LAK on r2SCAN geometries predicts that an In atom (neighbours O at 1.98, 2.26, 2.35, 2.39 and 2.51 Å; H at 1.79 Å; nearest metal Ga at 3.10 Å; 1.79 Å from the defect) at an O vacancy holding two H (charge +2; as one H on metal and a hydroxyl; the missing O was bonded to 3 In and 1 Zn; nearest metals In at 2.0 Å, In at 2.3 Å, In at 2.4 Å, Zn at 2.4 Å and Zn at 3.0 Å) in amorphous InGaZnO$_4$ (a-InGaZnO$_4$) (remark: such values missed their lab check, which had only other elements; a learned potential made the glass) has a quadrupole coupling constant C_Q of ¹¹⁵In of -523 MHz and an asymmetry parameter of the nuclear quadrupole interaction of 0.28.